Calculated properties

formula	case	theory	remark	result
β-Si3N4(0001) with NH2 and NH coverages of 6.0 and 6.0 nm⁻²	band of the symmetric Si-Cl stretch of Cl bonded to Si (mixed with the skeletal bend at Si bonded to C, two Cl and N; one mode per cell) at the reacting site after the step N-H* + Si(nPr)Cl3 → N-Si(nPr)Cl2* + HCl, 1.5 nm² per periodic cell	DFT-PBEsol	the product may have lower forms	mean length of the stretching bonds 2.081 Å
α-cristobalite SiO2(101) with 4.9 single silanols per nm²	band of the Si-O stretch of OH bonded to Si (mixed with the motion of the slab's own bonds; the lower in wavenumber of 2 such; one mode per cell) at the reacting site after the step O-H* + Mo(NtBu)2(NMe2)2 → O-Mo(NtBu)2(NMe2)* + HNMe2, 1.6 nm² cell	DFT-PBEsol	the product may have lower forms	mean length of the stretching bonds 1.643 Å
Si(110) covered with adsorbed H	band of the Si-H stretch of SiH bonded to Ge and two Si (one mode per cell) at the reacting site after the step H* + H* → H2(g) (at two bonded surface atoms (Si-H and Ge-H)), 1.3 nm² per periodic cell	DFT-PBEsol	the product may have lower forms	mean length of the stretching bonds 1.512 Å
AlN(10-10), with one NH2 on each top Al and one H on each top N	band of the Si-N stretch of NH bonded to Al and Si (mixed with the skeletal bend at Si bonded to three C and N; bend of NH bonded to three Al; one mode per cell) at the reacting site after the step N-H* + SiMe3(NMe2) → N-SiMe3* + HNMe2, 0.9 nm² cell	DFT-PBEsol	the product may have lower forms	mean length of the stretching bonds 1.746 Å
hydroxylated (-111) surface of monoclinic HfO2 with 2.3 terminal OH/nm² and 2.3 bridging OH/nm²	band of the Hf-O stretch of OH bonded to two Hf (mixed with the skeletal bend at Hf bonded to three Br and three O; one mode per cell) at the reacting site after the step O-H* + HfBr4 → O-HfBr3* + HBr, 1.3 nm² per periodic cell	r2SCAN+rVV10	the product may have lower forms	mean length of the stretching bonds 2.142 Å; Cartesian force constant between the bond's two atoms (along the bond) 6.5 eV/Å²
hydroxylated α-Al2O3(0001), with 15.3 bridging OH per nm²	band of the C-H stretch of CH3 bonded to O (one mode per cell) at the reacting site after the step O-H* + Hf(OMe)4 → O-Hf(OMe)3* + MeOH, 1.4 nm² cell	r2SCAN+rVV10	the product may have lower forms	mean length of the stretching bonds 1.101 Å; Cartesian force constant between the bond's two atoms (along the bond) 27.3 eV/Å²
Ge(111) with a full monolayer of H in on-top sites	band of the Ge-H stretch of GeH bonded to three Ge (one mode per cell) at the reacting site before the step Ge-H* + HfCl4 → Ge-HfCl3* + HCl, 1.2 nm² per periodic cell	r2SCAN+rVV10	-	mean length of the stretching bonds 1.545 Å; Cartesian force constant between the bond's two atoms (along the bond) 14.8 eV/Å²